Computed values

When the hafnium nickel arsenide HfNi2As2 (P-3m1) is calculated with HSE06, the volume is 15.7 Å³ per atom.